First-principles data

crystal	space group	theory	result
tetragonal AlCu$_2$Pt$_6$	P4$_2$/mnm	DFT-r2SCAN	closest Pt–Al contact distance 2.57 angstrom; closest Pt–Cu contact distance 2.65 angstrom
trigonal AgBr$_6$CeCs	P$\bar{3}$1c	r²SCAN+rVV10	closest Ce–Br contact distance 2.79 angstrom; closest Ag–Br contact distance 2.84 angstrom; closest Cs–Br contact distance 3.56 angstrom